First-principles data

bare RuAl(110), surface Al atom (bonded to 6 Ru and 2 Al, and to O of the adsorbate; 0.1 Å above the adsorbate-free surface's top heavy atom) beside intact adsorbed AlMe2(OiPr), coverage 1.00 per nm² by r2SCAN on r2SCAN+rVV10 geometries (remark: at best metastable, as a reacted form is lower) -> atoms-in-molecules (AIM) charge on Al in the ground state 1.96 e, q_Bader(Al) with the core hole (hole charge included) 0.68 e
bare NiAl (110) substrate, Al atom (bonded to 3 C, and to 2 Ni and Al of the surface) of intact adsorbed AlMe3, 1.08 nm⁻² coverage by r2SCAN on r2SCAN+rVV10 geometries -> atoms-in-molecules (AIM) charge on Al in the ground state 2.14 e, q_Bader(Al) with the core hole (hole charge included) 1.55 e, adsorbate Bader electron gain in the core-hole state (overstates charge transfer) 1.13
corundum (Al2O3), Pb_Al, charge -1, atom: Al with 6 O at 1.90 to 1.92 Å, 3.0 Å from the defect by r²SCAN -> QTAIM atomic charge of Al in the ground state 2.51 e, shift in the QTAIM atomic charge of Al from its value in the defect-free crystal 0.00 e
wurtzite AlN (P63mc), H_i-Zn_Al associate, in the q = 0 charge state by r²SCAN -> mean QTAIM charge q(Al) of 3 atoms 3.4 Å from the centre of the defect 2.41 e
amorphous CaMgSi2O6 with one added Al atom, in the 0 charge state, mean over the most stable site of each cell by r²SCAN (remark: a learned potential made the glass; charge or spin leaves the guest in some cells) -> Bader partial charge of aluminum 2.58 e, total magnetisation 1 μ_B